First-principles data

HSE06 gives Pt substituting for Ir (site 2 of 3) in La2Ir4NiGe3 in P-4m2 (1 in 12) a substitution energy of -0.2 eV.

optB88-vdW gives the Ga_Pt defect (site 2 of 3) in calcium platinum zinc silicide (Ca2Pt4ZnSi3) in P-4m2 (1 in every 16 substituted) (remark: doubtful: it includes the strain energy of another functional's geometry) a substitution energy of 1.2 eV.

PBEsol predicts that the P_O defect in magnesium cadmium zinc oxide (MgCdZn2O4) in I-4 (1 in every 16 substituted) has a substitution energy of 4.8 eV.

HSE06 gives the Cd_Sb defect (5-fold site) in lanthanum platinum nickel antimonide (La2PtNi4Sb3) in C222 (1 in every 9 substituted) a substitution energy of 2.0 eV.

r2SCAN+rVV10 gives the Fe_Zn defect (next to 3 Se and 1 Te) in Zn3Se2Te in C222 (1 in every 12 substituted) (remark: doubtful: it includes the strain energy of another functional's geometry) a substitution energy of 1.2 eV.

r2SCAN+rVV10 predicts that the Ru_Si defect (site 2 of 2) in SiSe2 in P21/c (1 in every 8 substituted) has a substitution energy of 2.1 eV.

PET-OMat-S (machine-learned potential) predicts that the As_Se defect (next to 1 Cd and 3 Mg) in magnesium cadmium zinc selenide (MgCdZnSe3) in P3m1 (1 in every 12 substituted) has a substitution energy of 2.4 eV.

r2SCAN+SOC predicts that the Ag_Cu defect (4-fold site) in yttrium copper gallium germanide (Y2Cu3GaGe4) in C222 (1 in every 9 substituted) (remark: doubtful: it includes the strain energy of another functional's geometry) has a substitution energy of 0.4 eV.

r²SCAN predicts that the Ga_In defect in barium indium oxide (Ba2In2O5) in C2/m (1 in every 8 substituted) has a substitution energy of -0.7 eV.

mBEEF gives the Ta_Zr defect in intermetallic Zr2Pd9Al in P4/mmm (1 in every 4 substituted) (remark: doubtful: it includes the strain energy of another functional's geometry) a substitution energy of 1.4 eV.

PBEsol predicts that the Zn_Mg defect (next to 2 Au, 8 Mg and 2 Pd) in intermetallic Mg8PdAu2 in Immm (1 in every 32 substituted) has a substitution energy of 0.1 eV.

PBEsol predicts that the Cd_In defect (site 2 of 3) in intermetallic MgZr2In5 in Pbam (1 in every 20 substituted) has a substitution energy of -0.2 eV.

PET-OMat-S (machine-learned potential) predicts that the Ba_Sr defect in intermetallic Sr2PdIn2Sn4 in I4/mmm (1 in every 8 substituted) has a substitution energy of -0.2 eV.

PBEsol predicts that Ca substituting for Mg in MgIr2In in Fm-3m (1 in 8) has a substitution energy of 0.7 eV.

MS-PBEl gives the As_C defect (site 2 of 7) in Sn2Si6C7Ge in Cm (1 in every 14 substituted) (remark: doubtful: it includes the strain energy of another functional's geometry) a substitution energy of 2.8 eV.

BLYP predicts that Ge substituting for Nb in ferroelectric LiNbO3 in R3c (1 in 8) (remark: doubtful: it includes the strain energy of another functional's geometry) has a substitution energy of 7.3 eV.